{"formula": "AlIn3S6", "sg": "Cm", "xc": "WC", "remark": "doubtful: it includes the strain energy of another functional's geometry", "E_form [eV per atom]": -0.66}
{"formula": "Hf2RhAl3", "sg": "No. 166", "xc": "LDA (VWN)", "mean density of states in a window of roughly ±0.2 eV centred on E_F [states/eV per atom]": 0.821}
{"formula": "Ru4NiRh3P4", "sg": "P-43m", "xc": "BEEF-vdW", "atomic volume [Å3/atom]": 14.1}
{"formula": "Ru2IrNi2Al5", "sg": "No. 99", "case": "uniaxial [100] strain of +1.5%", "xc": "HSE06", "mean density of states in a window of roughly ±0.2 eV centred on E_F [states/eV per atom]": 0.265}
{"formula": "NiAu2Zn", "sg": "I-4m2", "xc": "LDA", "mean density of states in a window of roughly ±0.2 eV centred on E_F [states/eV per atom]": 0.372, "average v_F [10⁵ m/s]": 7.167}
{"formula": "ordered ZrTaSi0.5Ge0.5", "sg": "No. 63", "xc": "r2SCAN", "atomic volume [Å3/atom]": 18.4}
{"formula": "Lu2TaBiO8", "sg": "C2", "xc": "SevenNet-0 (machine-learned potential)", "compression modulus [GPa]": 138}
{"formula": "SrBi2SnO6", "sg": "No. 146", "xc": "PBEsol", "E_form [eV per atom]": -1.73}
{"formula": "half-Heusler TiPtGe", "case": "at a pressure of 6 GPa", "xc": "MS2", "atomic volume [Å3/atom]": 16.8}
{"formula": "TiCr5", "sg": "C2/m", "case": "on the lattice of TiV5", "xc": "LDA", "mean density of states in a window of roughly ±0.2 eV centred on E_F [states/eV per atom]": 0.848}
{"formula": "LiInS", "sg": "No. 63", "xc": "HSE06", "computed band gap [eV]": 0.53}
{"formula": "Cu3Si4", "sg": "No. 139", "xc": "PET-OMat-S (machine-learned potential)", "atomic volume [Å3/atom]": 13.7}